The (100) surface of orthorhombic titanium diarsenide (space group #58) was studied in RPBE, where its adsorption energy of O by RPBE equals -1.056 eV.
Within RPBE, the (01-12) surface of rhombohedral Ga2Hf5N3 (space group #166) is found to have an adsorption energy of O by RPBE of -1.969 eV.
The (0001) surface of hexagonal MnNb3S6 (space group #182) was studied in RPBE, where its adsorption energy of O by RPBE equals 1.08 eV, its adsorption energy of CO by RPBE equals -0.84 eV and its adsorption energy of O less that of CO by RPBE equals 1.93 eV.
Within RPBE, orthorhombic Nb5Ga2Sn (space group #69) (remark: −2.23 eV and −2.68 eV on other faces) is found to have an adsorption energy of O by RPBE of -2.335 eV.
The (001) surface of orthorhombic TaWB2 (space group #38) (slab: large) was studied in RPBE, where its adsorption energy of O by RPBE equals -0.548 eV.
The (130) surface of orthorhombic Ti3SbN (space group #63) was studied in RPBE, where its adsorption energy of O by RPBE equals -2.70 eV.
The (111) surface of orthorhombic TiW (space group #65) was studied in RPBE, where its adsorption energy of O by RPBE equals -2.21 eV, its adsorption energy of C by RPBE equals 0.53 eV and its adsorption energy of C less that of O by RPBE equals 2.74 eV.
The (110) surface of tetragonal Mo5GeB2 (space group #140) (slab: large) was studied in RPBE, where its adsorption energy of O by RPBE equals -1.544 eV.
The (31-1) surface of monoclinic Ti2Mo2C3 (space group #12) was studied in RPBE, where its adsorption energy of O by RPBE equals -1.11 eV.
The (001) surface of NiPdGe (space group P4/nmm) was studied in RPBE, where its adsorption energy of O by RPBE equals 1.67 eV, its adsorption energy of CO by RPBE equals -0.66 eV and its adsorption energy of O less that of CO by RPBE equals 2.34 eV.
The (10-10) surface of Mo2AlC MAX phase was studied in RPBE, where its adsorption energy of O by RPBE equals -1.18 eV, its adsorption energy of C by RPBE equals 1.57 eV and its adsorption energy of C less that of O by RPBE equals 2.74 eV.
Within RPBE, the (010) surface of orthorhombic Ti3Nb2B6 (space group #65) is found to have an adsorption energy of O by RPBE of -1.80 eV.
The (110) surface of cubic indium bismuthide (space group #216) was studied in RPBE (remark: relaxed again to a volume 11% larger than its try's), where its adsorption energy of O by RPBE equals 1.13 eV, its adsorption energy of CO by RPBE equals -0.03 eV and its adsorption energy of O less that of CO by RPBE equals 1.16 eV.
The (10-11) surface of hexagonal GdFeNi4 (space group #187) (slab: large) was studied in RPBE, where its adsorption energy of O by RPBE equals -0.87 eV.
Within RPBE, the (31-1) surface of Hf2Mo2C3 (space group C2/m) is found to have an adsorption energy of O by RPBE of -1.55 eV.
The (100) surface of tetragonal MnFeCo2 (space group #123) was studied in RPBE, where its adsorption energy of O by RPBE equals -0.77 eV.